First-principles data

Compound & Symmetry & Case & Theory & Remark & Result \\
\hline
Hg2SSe & I-42d & (110) surface, 10.6 Å film & HSE06 & - & VBM depth below vacuum 5.90 eV \\
VWAl & P3m1 & (11-20) surface, 4.3 Å film & PBEsol+DMFT & - & theoretical energy band gap 0.00 eV \\
Co4PdNi & Amm2 & (110) surface, 4.3 Å film & r2SCAN & - & near-Fermi-level density of states (DOS, window half-width ≈ 0.2 eV) 0.923 states/eV per atom; spin polarization ratio near the Fermi energy -65.67 %; largest atomic spin magnetic moment 2.078 μ_B \\
L12 Fe₃Ge & - & substitutional silver on the iron site, substitution level 1/24 & HSE06 & doubtful & energy of substitution 1.16 eV \\
hexagonal lanthanum palladium silicide La₂PdSi₃ & P6/mmm & neutral native lanthanum interstitial, calculated in a cell of 24 atoms & r2SCAN & - & near-Fermi-level density of states (DOS, window half-width ≈ 0.4 eV) 0.387 states/eV per atom \\
cubic intermetallic WPt₁₂ & Im-3 & - & r2SCAN & - & formation enthalpy -0.07 eV atom⁻¹ \\
cubic intermetallic HfWCr₄ & F-43m & neutral vacant tungsten site, supercell size: 24 atoms, reference: pure elements & LDA & - & formation energy E_f 4.29 eV \\
CaCo5 & P6/mmm & Ta substituting for Ca, 1 in 6 & PBEsol+DMFT & - & largest screened d-shell local moment in the paramagnetic phase 1.014 μ_B; max. d-shell μ_inst 1.639 μ_B \\
rhombohedral intermetallic K₅AuBi₂ & R-3m & substitutional sodium on the potassium site (next to 6 Bi and 8 K), substitution level 1/20 & HSE06 & - & lattice constant a 6.048 Å; c-axis lattice parameter 29.41 Å; average of the 14 shortest interatomic distances from the doping site 3.913 Å; change in average atomic volume -0.881 % \\
triclinic intermetallic Y₄Ni₂InSn₄ & P-1 & neutral vacant tin site (3-fold site), calculated in a cell of 33 atoms & r2SCAN & - & near-Fermi-level density of states (DOS, window half-width ≈ 0.4 eV) 0.482 states/eV per atom \\
tetragonal barium zirconium oxide Ba₃Zr₂O₆ & I4/mmm & neutral native oxygen interstitial, calculated in a cell of 33 atoms & r2SCAN & - & displacement d_max of the most displaced host atom 0.425 Å \\
Mg2Au3Ag4 & C2/m & - & r2SCAN & - & lattice constant a 9.394 Å; b 4.096 Å; c-axis lattice parameter 8.667 Å; density ρ 11.39 g/cm3; mean nearest-neighbour (NN) spacing 2.846 Å; cell angle beta (conventional cell) 110.6 ° \\
Hf₂S₄Se₂Zr & - & neutral vacant selenium site (next to 1 Hf and 2 Zr) in a sheet, calculated in a cell of 27 atoms & r2SCAN & - & out-of-plane distance between the outermost atoms 3.191 Å; average nearest-neighbor outward relaxation at the defect site 0.337 Å; displacement d_max of the most displaced host atom 0.354 Å \\
intermetallic LaAu₃Al₃ & - & (100) slab, ≈9-Å-thick layer with the outermost Al substituted by Ga, indices in the ordered crystal's lattice basis & HSE06 & - & theoretical energy band gap 0.00 eV \\
tetragonal intermetallic Rh₃In & I4/mmm & substitutional germanium on the indium site, substitution level 1/8 & r2SCAN & - & lattice constant a 3.955 Å; c-axis lattice parameter 7.626 Å; average of the 12 shortest interatomic distances from the doping site 2.707 Å; change in average atomic volume -0.991 % \\
monoclinic Bi₅S₄SbTe₅ & Cm & - & HSE06+D3(BJ) & doubtful & average electron effective mass 0.19 m_e \\
hexagonal intermetallic Y₈Ru & P-62m & neutral vacant yttrium site (14-fold site), supercell size: 27 atoms, chemical potential limit: Y-rich & PET-OMat-S (machine-learned potential) & - & formation energy E_f 2.35 eV \\
NiTi2O5 & Cmcm & (001) surface, 9.8 Å film & PBEsol & - & E_vac − E_CBM 4.07 eV \\
monoclinic intermetallic Pd₂AuAg₂In₂ & C2/m & (100)-oriented surface, thickness t = 13.7 Å & HSE06 & - & electron work function 4.07 eV \\
gamma-TiAl & P4/mmm & Cu substituting for Al, 1 in 16 & TM & - & near-Fermi-level density of states (DOS, window half-width ≈ 0.4 eV) 0.904 states/eV per atom \\
tetragonal intermetallic Ti₅In₂Sn & I4/mmm & - & SevenNet-0 (machine-learned potential) & - & formation enthalpy -0.28 eV atom⁻¹ \\
trigonal intermetallic CoNi₃Cu₂ & P3m1 & (11-20)-oriented surface, thickness t = 7.4 Å & HSE06 & - & theoretical energy band gap 0.00 eV \\
hexagonal manganese sulfide MnS₂ & P6₃mc & atomically thin sheet, 1L & MS1 & - & largest atomic spin magnetic moment 2.886 μ_B \\
Ti2MoNi9 & P4/mmm & neutral Ni vacancy (site 1 of 4), 48-atom cell, from the pure elements & HSE06 & doubtful: it includes the strain energy of another functional's geometry & formation energy E_f 1.15 eV \\
cubic intermetallic NbMnRuGa & F-43m & - & OFR2 & - & magnetic moment per atom 0.23 μB/atom \\
CsFe2SbP & Cmcm & - & PBEsol & - & volume 22.4 Å3/atom \\
monoclinic gallium aluminum antimonide GaAl₂Sb₃ & P2 & substitutional indium on the gallium site, substitution level 1/4 & LDA & doubtful: it includes the strain energy of another functional's geometry & energy of substitution 0.13 eV \\
tetragonal intermetallic Zr₂Co₂Sn & P4/mbm & (100)-oriented surface, thickness t = 7.1 Å & PBEsol & - & surface energy per unit area 1.98 J/m2 \\
CdCl2-type NiO₂ & - & atomically thin sheet, 4-layer & HSE06+D3 & - & E_vac − E_CBM 6.86 eV \\
tetragonal intermetallic V₄W₅ & I4/mmm & neutral vanadium antisite on the tungsten site (14-fold site), calculated in a cell of 27 atoms & HSE06 & - & near-Fermi-level density of states (DOS, window half-width ≈ 0.4 eV) 0.749 states/eV per atom \\
Heusler Co₂HfSn & Fm-3m & substitutional nickel on the cobalt site, substitution level 1/16 & HSE06 & doubtful & total spin magnetic moment of the cell 17 μ_B \\
HfTiSe2Te2 & P3m1 & Sb substituting for Te (site 1 of 4), 1 in 12 & optB88-vdW & doubtful: it includes the strain energy of another functional's geometry & energy of substitution 1.23 eV \\